Computed values

Compound	Space group	Case	Method	Curie temperature from linear response [K]	experiment
ZnCo4Si3	R3	transition: Curie	r2SCAN linear response, Monte Carlo	225	-
hexagonal SnFe3	-	transition: Curie	r2SCAN linear response, Monte Carlo	1321	Curie temperature = 743 K
Pt6FeMg	P4/mmm	transition: Curie	r2SCAN linear response, Monte Carlo	297	-